Relaxed structures from a DFT study of interstitial O at the Sb core of the 90° Shockley partial in GaSb (F-43m)

They can include metastable forms and reference structures, such as a clean host or a free molecule. Learned potentials proposed many of the starting structures, and made any amorphous part.

The defect in the dipole's cell (Ga288OSb288, charge -2), relaxed in r2SCAN:
577
Lattice="21.2393 -21.3152 0.0118 23.7565 21.3152 -0.032 0 0 17.3492" pbc="T T T"
Sb 22.116 -18.212 0.01
Ga 24.591 -17.311 0.009
Sb 24.488 -14.654 0.006
Ga 19.468 -13.768 0.011
Sb 11.895 -11.071 0.02
Sb 19.435 -11.103 0.007
Sb 26.924 -11.074 -0.002
Ga 21.942 -10.221 0.005
Sb 21.97 -7.564 0.006
Sb 29.435 -7.55 -0.007
Ga 24.474 -6.675 0.003
Ga 31.928 -6.664 0.014
Ga 9.301 -6.618 0.016
Ga 16.985 -6.643 -0.001
Sb 9.21 -3.954 0.017
Sb 24.575 -4.027 0.003
Sb 32.005 -4.01 0.019
Ga 4.145 -3.102 0.017
Ga 19.652 -3.112 -0.001
Ga 27.037 -3.03 0.001
Sb 20.001 -0.466 -0.002
Ga 1.229 0.444 0.034
Sb 38.323 3.011 -0.001
Sb 22.865 3.086 -0.005
Sb 15.517 3.231 -0.003
Ga 17.997 4.048 -0.001
Ga 25.399 3.99 -0.005
Ga 40.809 3.985 -0.014
Sb 18.069 6.681 0.004
Sb 25.506 6.651 -0.004
Sb 33.117 6.703 0.04
Ga 28.026 7.541 -0.002
Ga 20.556 7.553 -0.004
Ga 35.652 7.557 -0.003
Sb 20.578 10.199 0.001
Sb 28.064 10.207 -0.004
Ga 15.61 11.048 0.027
Ga 23.064 11.1 -0.008
Ga 30.577 11.105 0.011
Sb 23.024 13.755 -0.009
Sb 30.552 13.774 -0.006
Ga 18.059 14.563 -0.017
Ga 25.514 14.653 -0.013
Sb 25.409 17.31 -0.019
Ga 20.4 18.178 -0.017
Sb 3.772 -0.447 0.099
Ga 8.598 0.429 0.075
Ga 33.086 4.041 0.064
Sb 15.583 13.681 0.071
Ga 34.516 -3.183 0.208
Ga 14.943 0.672 0.339
Sb 35.136 -0.633 0.826
Ga 12.655 0.663 1.336
Sb 13.224 -3.859 2.001
Sb 37.757 -0.702 1.97
Ga 26.275 0.375 1.995
Sb 11.876 3.154 2.021
Sb 30.628 -11.095 2.141
Ga 13.172 -6.547 2.094
Sb 28.276 -4.021 2.13
Ga 15.854 -3.048 2.141
Sb 31.063 -0.491 2.078
Ga 42.485 0.452 2.118
Sb 26.646 3.047 2.138
Ga 29.215 3.937 2.138
Ga 7.029 4.055 2.118
Ga 14.287 4.146 2.131
Ga 9.417 7.594 2.093
Ga 24.119 18.191 2.147
Sb 23.76 20.848 2.149
Sb 18.376 -18.207 2.171
Ga 20.864 -17.305 2.178
Sb 20.746 -14.651 2.174
Sb 28.19 -14.622 2.15
Ga 15.65 -13.808 2.176
Ga 23.239 -13.763 2.171
Sb 15.648 -11.115 2.169
Sb 23.198 -11.108 2.168
Ga 33.127 -10.276 2.156
Ga 10.622 -10.157 2.194
Ga 18.17 -10.216 2.179
Ga 25.688 -10.207 2.17
Sb 33.117 -7.651 2.161
Sb 25.713 -7.56 2.167
Sb 10.633 -7.46 2.18
Sb 18.205 -7.543 2.186
Ga 20.732 -6.667 2.177
Ga 28.205 -6.667 2.159
Sb 5.454 -3.965 2.194
Sb 20.85 -4.006 2.187
Ga 38.042 -3.315 2.189
Ga 23.374 -3.105 2.166
Ga 30.768 -3.139 2.168
Ga 7.961 -3.02 2.23
Sb 23.708 -0.46 2.154
Sb 16.406 -0.434 2.241
Ga 18.899 0.438 2.2
Ga 5.084 0.457 2.248
Sb 4.593 3.1 2.167
Sb 19.151 3.094 2.17
Ga 36.897 3.828 2.157
Ga 21.652 3.985 2.163
Sb 21.768 6.642 2.164
Sb 29.3 6.625 2.152
Sb 36.884 6.552 2.152
Sb 14.352 6.755 2.166
Ga 24.268 7.549 2.162
Ga 31.833 7.536 2.216
Ga 16.849 7.557 2.173
Sb 16.856 10.188 2.189
Sb 24.306 10.21 2.164
Sb 31.86 10.224 2.187
Ga 19.335 11.078 2.171
Ga 26.81 11.112 2.162
Sb 19.293 13.721 2.17
Sb 26.786 13.775 2.16
Ga 21.763 14.632 2.161
Ga 29.292 14.686 2.167
Sb 21.654 17.284 2.151
Ga 35.593 -6.803 2.283
Sb 34.26 2.997 2.261
Sb 35.573 -4.176 2.392
Sb 7.675 -0.356 2.414
Ga 33.529 0.401 2.62
Sb 12.663 -0.38 3.867
Ga 12.076 -2.974 4.224
Ga 38.692 0.434 4.223
Ga 29.842 0.453 4.193
Ga 10.672 4.109 4.219
Sb 10.656 6.737 4.247
Sb 22.122 -18.208 4.346
Ga 24.597 -17.308 4.348
Sb 16.968 -14.661 4.34
Sb 24.479 -14.659 4.34
Ga 19.477 -13.769 4.341
Ga 26.957 -13.768 4.334
Sb 19.446 -11.107 4.34
Sb 26.908 -11.123 4.333
Ga 14.391 -10.165 4.327
Ga 21.954 -10.22 4.337
Ga 29.389 -10.248 4.317
Sb 21.988 -7.562 4.337
Sb 29.383 -7.618 4.325
Sb 14.406 -7.469 4.301
Ga 31.882 -6.834 4.328
Ga 24.491 -6.658 4.332
Sb 31.874 -4.219 4.313
Sb 24.612 -4.004 4.325
Ga 4.111 -3.114 4.349
Ga 19.61 -3.093 4.35
Ga 27.124 -3.109 4.313
Sb 3.751 -0.456 4.346
Sb 27.352 -0.451 4.272
Sb 41.256 -0.47 4.266
Ga 1.238 0.452 4.319
Sb 15.436 3.097 4.274
Sb 22.875 3.089 4.328
Sb 30.444 3.061 4.345
Sb 38.313 3.079 4.309
Sb 8.205 3.229 4.321
Ga 17.924 3.977 4.332
Ga 25.412 3.979 4.298
Ga 40.831 3.99 4.303
Sb 18.037 6.631 4.34
Sb 25.522 6.651 4.32
Ga 20.529 7.52 4.33
Ga 35.627 7.499 4.328
Ga 13.129 7.602 4.333
Ga 28.044 7.552 4.313
Sb 13.119 10.224 4.337
Sb 20.563 10.172 4.333
Sb 28.089 10.229 4.323
Ga 23.048 11.084 4.332
Ga 30.605 11.159 4.342
Sb 23.011 13.741 4.329
Sb 30.616 13.844 4.331
Ga 25.499 14.639 4.324
Sb 25.385 17.295 4.318
Ga 20.418 18.19 4.324
Sb 11.88 -11.112 4.352
Ga 16.952 -6.613 4.352
Ga 9.386 -6.496 4.358
Sb 39.237 -4.105 4.386
Sb 17.037 -3.941 4.363
Sb 9.411 -3.786 4.359
Sb 19.975 -0.447 4.425
Ga 15.148 0.425 4.388
Ga 22.526 0.438 4.351
Ga 33.077 3.892 4.446
Sb 33.089 6.594 4.402
Ga 15.622 11.03 4.369
Sb 15.606 13.653 4.412
Ga 18.064 14.571 4.36
Ga 34.285 -3.269 4.552
Ga 8.789 0.662 4.688
Sb 33.784 -0.679 5.102
Ga 11.07 0.653 5.691
Sb 31.114 -0.671 6.225
Sb 37.665 -0.513 6.443
Ga 42.512 0.448 6.429
Sb 11.818 3.141 6.368
Ga 9.428 7.576 6.437
Sb 18.357 -18.213 6.512
Ga 20.851 -17.314 6.515
Sb 20.738 -14.657 6.515
Sb 28.188 -14.614 6.518
Ga 15.7 -13.753 6.507
Ga 23.234 -13.771 6.513
Sb 15.672 -11.08 6.492
Sb 23.19 -11.115 6.51
Sb 30.632 -11.104 6.483
Ga 10.621 -10.173 6.521
Ga 18.193 -10.203 6.506
Ga 25.679 -10.221 6.5
Ga 33.118 -10.246 6.518
Sb 25.697 -7.573 6.503
Sb 33.109 -7.621 6.525
Sb 10.631 -7.474 6.521
Sb 18.228 -7.54 6.501
Ga 20.753 -6.663 6.504
Ga 28.192 -6.71 6.498
Ga 13.165 -6.557 6.491
Sb 28.249 -4.07 6.499
Sb 5.426 -3.997 6.508
Sb 20.877 -4.006 6.5
Sb 13.211 -3.865 6.48
Ga 30.74 -3.274 6.473
Ga 37.962 -3.179 6.514
Ga 23.407 -3.109 6.497
Ga 7.92 -3.047 6.505
Sb 23.743 -0.46 6.509
Ga 26.255 0.462 6.479
Sb 4.593 3.113 6.506
Sb 19.126 3.083 6.504
Sb 26.618 3.109 6.495
Ga 14.305 4.002 6.459
Ga 21.641 3.974 6.49
Ga 29.17 3.997 6.48
Ga 37.044 3.973 6.522
Ga 7.04 4.067 6.518
Sb 21.76 6.635 6.498
Sb 36.948 6.646 6.498
Sb 14.331 6.651 6.48
Sb 29.28 6.664 6.497
Ga 16.819 7.519 6.51
Ga 24.266 7.532 6.488
Ga 31.817 7.543 6.536
Sb 16.845 10.16 6.535
Sb 24.303 10.194 6.495
Sb 31.856 10.227 6.513
Ga 19.332 11.042 6.507
Ga 26.805 11.091 6.491
Sb 19.307 13.684 6.511
Sb 26.774 13.754 6.489
Ga 21.767 14.633 6.5
Ga 29.274 14.662 6.49
Sb 21.665 17.291 6.496
Ga 24.132 18.201 6.492
Sb 23.815 20.865 6.471
Ga 35.599 -6.802 6.585
Ga 15.803 -3.01 6.555
Sb 7.332 -0.432 6.608
Ga 18.662 0.443 6.579
Ga 4.851 0.45 6.553
Sb 34.523 3.053 6.633
Sb 35.562 -4.173 6.655
Sb 16.059 -0.35 6.738
Ga 35.232 0.472 6.973
Sb 11.069 -0.411 8.198
Ga 11.707 -3.004 8.549
Ga 30.124 0.436 8.501
Sb 14.441 -7.521 8.637
Sb 27.533 -0.458 8.594
Sb 41.388 -0.474 8.627
Ga 22.512 0.445 8.65
Ga 38.896 0.413 8.571
Sb 30.469 3.083 8.623
Ga 10.685 4.088 8.556
Sb 10.648 6.714 8.605
Ga 13.134 7.555 8.645
Sb 22.12 -18.21 8.685
Ga 24.594 -17.311 8.683
Sb 24.489 -14.654 8.68
Sb 16.97 -14.647 8.683
Ga 19.479 -13.757 8.686
Ga 26.955 -13.718 8.675
Sb 11.879 -11.104 8.694
Sb 19.442 -11.093 8.682
Sb 26.923 -11.077 8.672
Ga 14.402 -10.2 8.666
Ga 21.952 -10.21 8.679
Ga 29.415 -10.205 8.652
Sb 21.984 -7.55 8.68
Sb 29.431 -7.561 8.668
Ga 16.98 -6.651 8.673
Ga 24.493 -6.658 8.676
Ga 31.924 -6.693 8.688
Ga 9.3 -6.619 8.689
Sb 39.206 -4.107 8.663
Sb 9.209 -3.954 8.691
Sb 17.1 -3.99 8.667
Sb 24.61 -3.999 8.676
Sb 31.973 -4.041 8.689
Ga 4.149 -3.1 8.693
Ga 19.653 -3.114 8.673
Ga 27.123 -3.1 8.668
Sb 19.998 -0.466 8.671
Ga 1.238 0.447 8.713
Ga 8.598 0.43 8.748
Sb 38.347 3.048 8.681
Sb 8.267 3.108 8.656
Sb 22.854 3.092 8.667
Sb 15.517 3.231 8.672
Ga 33.074 3.903 8.736
Ga 17.998 4.047 8.674
Ga 25.382 3.999 8.663
Ga 40.841 4.005 8.666
Sb 33.093 6.602 8.694
Sb 18.069 6.68 8.68
Sb 25.5 6.658 8.668
Ga 20.557 7.548 8.671
Ga 28.021 7.544 8.667
Ga 35.627 7.511 8.669
Sb 13.127 10.181 8.654
Sb 20.581 10.193 8.678
Sb 28.061 10.21 8.668
Ga 15.611 11.046 8.702
Ga 23.066 11.094 8.667
Ga 30.575 11.107 8.678
Sb 15.584 13.681 8.748
Sb 23.028 13.751 8.666
Sb 30.55 13.775 8.665
Ga 18.057 14.569 8.664
Ga 25.516 14.651 8.661
Sb 25.415 17.308 8.656
Ga 20.402 18.175 8.662
Sb 3.778 -0.446 8.775
Ga 34.479 -3.259 8.879
Ga 14.941 0.673 9.015
Sb 35.01 -0.68 9.398
Ga 12.654 0.663 10.011
Sb 37.642 -0.649 10.639
Sb 13.223 -3.86 10.673
Sb 11.876 3.155 10.695
Sb 20.751 -14.646 10.849
Sb 28.19 -14.622 10.825
Ga 23.243 -13.759 10.846
Sb 15.649 -11.114 10.845
Sb 23.202 -11.103 10.843
Sb 30.628 -11.097 10.818
Ga 33.13 -10.285 10.831
Ga 25.692 -10.203 10.844
Sb 33.119 -7.661 10.835
Sb 25.717 -7.552 10.844
Ga 28.213 -6.671 10.836
Ga 13.171 -6.549 10.765
Sb 28.306 -4.016 10.84
Ga 23.391 -3.103 10.844
Ga 15.852 -3.048 10.813
Sb 23.705 -0.452 10.82
Sb 31.097 -0.492 10.751
Ga 26.253 0.449 10.766
Ga 42.51 0.458 10.819
Sb 4.594 3.1 10.842
Sb 19.151 3.094 10.846
Sb 26.633 3.097 10.822
Ga 21.652 3.985 10.845
Ga 29.206 3.964 10.821
Ga 7.029 4.055 10.793
Ga 14.288 4.146 10.805
Sb 21.769 6.641 10.842
Sb 29.292 6.643 10.827
Sb 36.884 6.554 10.833
Sb 14.352 6.756 10.842
Ga 24.269 7.545 10.844
Ga 9.417 7.592 10.769
Ga 16.849 7.557 10.849
Sb 24.308 10.207 10.841
Sb 31.861 10.217 10.843
Ga 19.335 11.076 10.844
Ga 26.809 11.112 10.836
Sb 19.294 13.72 10.844
Sb 26.788 13.775 10.834
Ga 21.766 14.627 10.834
Ga 29.293 14.686 10.839
Sb 21.659 17.278 10.825
Ga 24.123 18.189 10.82
Sb 23.776 20.847 10.83
Sb 18.39 -18.202 10.852
Ga 20.876 -17.3 10.854
Ga 15.654 -13.805 10.855
Ga 10.621 -10.161 10.864
Ga 18.172 -10.214 10.854
Sb 10.632 -7.463 10.852
Sb 18.209 -7.54 10.859
Ga 20.738 -6.663 10.851
Sb 5.455 -3.966 10.869
Sb 20.861 -4.001 10.857
Ga 38.01 -3.269 10.855
Ga 30.803 -3.152 10.866
Ga 7.962 -3.019 10.904
Sb 16.407 -0.434 10.914
Ga 18.9 0.438 10.877
Ga 5.09 0.458 10.924
Ga 36.932 3.837 10.852
Ga 31.831 7.527 10.863
Sb 16.856 10.189 10.866
Ga 35.592 -6.806 10.96
Sb 34.277 3.007 10.964
Sb 35.562 -4.177 11.077
Sb 7.679 -0.356 11.088
Ga 33.542 0.433 11.299
Sb 12.663 -0.38 12.541
Ga 29.806 0.464 12.828
Ga 12.076 -2.974 12.897
Sb 41.234 -0.481 12.921
Sb 15.436 3.097 12.949
Ga 10.672 4.109 12.894
Sb 10.656 6.737 12.923
Sb 22.125 -18.209 13.023
Ga 24.6 -17.308 13.024
Sb 16.969 -14.663 13.016
Sb 24.48 -14.659 13.016
Ga 19.477 -13.769 13.016
Ga 26.958 -13.767 13.008
Sb 11.881 -11.104 13.026
Sb 19.446 -11.107 13.014
Sb 26.908 -11.123 13.008
Ga 14.392 -10.159 13.001
Ga 21.954 -10.22 13.012
Ga 29.389 -10.246 12.993
Sb 21.988 -7.561 13.012
Sb 29.382 -7.616 13.007
Sb 14.407 -7.465 12.974
Ga 31.886 -6.845 13.002
Ga 24.491 -6.657 13.01
Ga 16.954 -6.61 13.025
Ga 9.386 -6.496 13.03
Sb 31.894 -4.232 13.012
Sb 39.227 -4.091 13.041
Sb 24.611 -4.003 13.009
Sb 17.038 -3.938 13.034
Sb 9.411 -3.786 13.032
Ga 4.113 -3.116 13.024
Ga 19.612 -3.092 13.021
Ga 27.123 -3.105 13.009
Sb 3.76 -0.457 13.022
Sb 27.33 -0.444 12.99
Ga 22.537 0.438 13.042
Ga 38.644 0.381 13.005
Ga 1.25 0.453 12.999
Sb 22.875 3.089 13.009
Sb 30.428 3.069 13.018
Sb 38.331 3.051 12.992
Sb 8.205 3.228 12.997
Ga 17.925 3.977 13.008
Ga 25.41 3.978 13.015
Ga 40.835 3.987 12.978
Sb 18.037 6.631 13.015
Sb 25.523 6.65 13.005
Ga 20.53 7.519 13.008
Ga 35.63 7.509 13.008
Ga 13.129 7.603 13.009
Ga 28.042 7.56 12.997
Sb 13.119 10.224 13.015
Sb 20.564 10.171 13.007
Sb 28.088 10.234 12.997
Ga 15.621 11.036 13.043
Ga 23.049 11.083 13.008
Ga 30.607 11.154 13.006
Sb 23.013 13.739 13.004
Sb 30.617 13.841 13
Ga 18.059 14.586 13.021
Ga 25.501 14.637 12.999
Sb 25.387 17.293 12.993
Ga 20.415 18.186 12.989
Sb 19.982 -0.447 13.098
Ga 15.148 0.425 13.062
Ga 33.04 3.953 13.112
Sb 33.077 6.636 13.06
Sb 15.603 13.66 13.092
Ga 34.307 -3.272 13.262
Ga 8.79 0.662 13.364
Sb 33.764 -0.676 13.749
Ga 11.071 0.652 14.367
Sb 31.064 -0.744 14.781
Sb 11.819 3.141 15.043
Sb 37.411 -0.537 15.105
Ga 42.501 0.437 15.089
Ga 14.305 4.003 15.134
Ga 9.428 7.577 15.112
Sb 23.81 20.863 15.136
Sb 18.353 -18.221 15.187
Ga 20.846 -17.319 15.19
Sb 20.734 -14.661 15.19
Sb 28.188 -14.613 15.193
Ga 23.23 -13.775 15.187
Ga 15.709 -13.734 15.181
Sb 15.679 -11.065 15.166
Sb 23.185 -11.12 15.186
Sb 30.632 -11.102 15.159
Ga 10.623 -10.163 15.195
Ga 18.198 -10.196 15.18
Ga 25.675 -10.226 15.175
Ga 33.117 -10.243 15.195
Sb 25.69 -7.582 15.181
Sb 33.109 -7.619 15.205
Sb 10.632 -7.467 15.195
Sb 18.229 -7.536 15.175
Ga 20.751 -6.662 15.178
Ga 28.179 -6.708 15.176
Ga 13.168 -6.552 15.165
Sb 28.207 -4.074 15.211
Sb 5.426 -4.001 15.183
Sb 20.869 -4.007 15.171
Sb 13.213 -3.861 15.154
Ga 30.708 -3.324 15.164
Ga 23.394 -3.107 15.179
Ga 38.009 -3.115 15.179
Ga 7.921 -3.048 15.18
Ga 15.806 -3.007 15.228
Sb 23.755 -0.467 15.19
Ga 4.853 0.45 15.231
Sb 4.594 3.112 15.183
Sb 19.127 3.083 15.18
Sb 26.626 3.067 15.187
Ga 21.644 3.972 15.175
Ga 29.162 3.997 15.165
Ga 37.086 4.003 15.181
Ga 7.04 4.067 15.193
Sb 21.762 6.635 15.175
Sb 14.331 6.652 15.156
Sb 29.282 6.667 15.172
Sb 36.964 6.673 15.175
Ga 16.819 7.521 15.184
Ga 24.267 7.533 15.171
Ga 31.816 7.564 15.218
Sb 16.844 10.162 15.209
Sb 24.303 10.195 15.173
Sb 31.855 10.242 15.184
Ga 19.33 11.047 15.176
Ga 26.807 11.092 15.17
Sb 19.303 13.689 15.174
Sb 26.774 13.754 15.166
Ga 21.764 14.634 15.171
Ga 29.277 14.656 15.164
Sb 21.659 17.29 15.165
Ga 24.127 18.2 15.161
Ga 35.592 -6.783 15.265
Sb 7.334 -0.433 15.285
Ga 18.667 0.443 15.255
Ga 26.292 0.395 15.286
Sb 34.521 3.273 15.276
Sb 35.612 -4.159 15.351
Sb 16.063 -0.348 15.41
Ga 34.532 0.723 15.909
Sb 11.069 -0.411 16.874
Ga 31.264 0.635 17.036
Ga 38.835 0.356 17.13
O 33.083 0.738 17.054
Ga 11.708 -3.004 17.225
Ga 10.685 4.088 17.23
Ga 26.955 -13.715 17.349
Ga 14.415 -10.18 17.341
Ga 29.417 -10.194 17.326
Sb 14.448 -7.506 17.312
Sb 39.215 -4.122 17.323
Sb 17.101 -3.984 17.342
Sb 27.713 -0.494 17.304
Sb 41.356 -0.477 17.271
Ga 22.519 0.436 17.329
Sb 8.268 3.108 17.331
Sb 30.537 3.171 17.284
Sb 10.647 6.714 17.279
Ga 13.132 7.557 17.321
Sb 13.125 10.183 17.331
Sb 16.961 -14.66 17.355
